Calculations on ilmenite-type ZnTiO<sub>3</sub> with rev-vdW-DF2 (remark: doubtful) yield an average electron effective mass of 3.38 m_e. With PBEsol, we obtain for K<sub>2</sub>CaTiO<sub>4</sub> [Pmm2, no. 25] (remark: doubtful: the gap is so narrow that the bands may be inverted) an average electron effective mass of 1.10 m_e. Calculations on Y<sub>2</sub>BiAlO<sub>6</sub> [Fm-3m, no. 225] with PBE yield an average electron effective mass of 0.57 m_e. With r2SCAN, we obtain for MgSnSi<sub>2</sub>O<sub>7</sub> [C2, no. 5] an average electron effective mass of 0.46 m_e. With PBEsol, we obtain for alpha-B [R-3m] (+2.4% shear strain between [1-100] and [0001]) (remark: doubtful) an average electron effective mass of 0.70 m_e. As measured, unstrained B (β-rhombohedral, R-3m) has an electron mass of 4.5 m_e. Calculations on GeZrO4 [Pc] with PBE+U yield an average electron effective mass of 0.94 m_e. With WC, we obtain for ScInN<sub>2</sub> [Pmn2<sub>1</sub>, no. 31] (+2.4% uniaxial strain along [001]) an average electron effective mass of 0.33 m_e. With PBEsol, we obtain for defect chalcopyrite HgGa<sub>2</sub>Se<sub>4</sub> (-1% biaxial strain in the (110) plane) an average electron effective mass of 0.10 m_e. Calculations on RbLiTa<sub>2</sub>O<sub>6</sub> [Pmm2, no. 25] (+1% uniaxial strain along [100]) with PBEsol yield an average electron effective mass of 0.47 m_e. Calculations on BiSbO<sub>4</sub> [Cmmm, no. 65] (-1.6% biaxial strain in the (001) plane) with LDA yield an average electron effective mass of 0.38 m_e. Calculations on Al<sub>5</sub>NP<sub>3</sub>As [Imm2, no. 44] with AM05 yield an average electron effective mass of 0.27 m_e. With PBE+D3, we obtain for InAlO3 [Cc] (-1.5% uniaxial strain along [010]) an average electron effective mass of 0.39 m_e. With PBE+D3(BJ), we obtain for wurtzite GaN [P6<sub>3</sub>mc, no. 186] (+1.5% biaxial strain in the (0001) plane) an average electron effective mass of 0.15 m_e. In the lab, unstrained GaN (wurtzite, P63mc) shows an electron mass of 0.2 m_e (300 K). With PBE, we obtain for CdHgIn<sub>2</sub>Al<sub>2</sub>O<sub>8</sub> [Pm, no. 6] an average electron effective mass of 0.19 m_e. Calculations on a sheet of CdBr2 with PBE+D3(BJ) yield an average electron effective mass of 0.62 m_e. With PBE, we obtain for PbB<sub>2</sub>GeO<sub>6</sub> [R-3, no. 148] an average electron effective mass of 0.54 m_e. With PBEsol, we obtain for HfZrO<sub>4</sub> [R-3m, no. 166] (at 1.5 GPa) an average electron effective mass of 0.82 m_e. With LDA, we obtain for TiSi<sub>3</sub>O<sub>8</sub> [Cmmm, no. 65] (-2.4% biaxial strain in the (100) plane, other dimensions held) an average electron effective mass of 1.62 m_e. Calculations on GeSi<sub>2</sub> [P3m1, no. 156] (+1% uniaxial strain along [0001]) with PBEsol yield an average electron effective mass of 0.27 m_e. Calculations on Zn<sub>6</sub>S<sub>5</sub>Te [Cm, no. 8] (-2% uniaxial strain along [100]) with PBE yield an average electron effective mass of 0.15 m_e. Calculations on T2-MgAl2C2 [P-3m1] (-2.4% biaxial strain in the (11-20) plane) with LDA (remark: doubtful: the k-points may have missed a band edge, or a crossing of bands) yield an average electron effective mass of 0.39 m_e. Calculations on Ba<sub>2</sub>TiSnO<sub>6</sub> [P4/mmm, no. 123] (+4.5% uniaxial strain along [110]) with PBEsol (remark: doubtful) yield an average electron effective mass of 0.68 m_e. Calculations on alpha-GeS with rVV10 (remark: doubtful) yield an average electron effective mass of 0.32 m_e. With revTPSS, we obtain for Cu2GaAlO4 [P-3m1] an average electron effective mass of 0.54 m_e. With PBEsol, we obtain for AlInGa2O6 [P-3m1] an average electron effective mass of 0.24 m_e. Calculations on ZrPtS4 [C2/m] with SCAN yield an average electron effective mass of 0.41 m_e. Calculations on Sr<sub>3</sub>V<sub>2</sub>O<sub>8</sub> [R-3m, no. 166] (-1.2% uniaxial strain along [0001]) with r2SCAN yield an average electron effective mass of 2.19 m_e. Calculations on ScCu2GaO4 [P-3m1] (-1.5% biaxial strain in the (0001) plane) with r2SCAN yield an average electron effective mass of 0.50 m_e. With AM05, we obtain for Cs<sub>2</sub>SrV<sub>4</sub>O<sub>12</sub> [P4/mmm, no. 123] (+3% uniaxial strain along [001]) an average electron effective mass of 2.34 m_e. With GLLB-SC, we obtain for PbCdF<sub>4</sub> [P4/mmm, no. 123] (+3% uniaxial strain along [110], other dimensions held) an average electron effective mass of 0.61 m_e. With LDA, we obtain for Tl4TiSnF12 [P-3m1] (remark: doubtful) an average electron effective mass of 5.89 m_e. Calculations on YLuCl6 [P-6] with PBEsol yield an average electron effective mass of 1.03 m_e.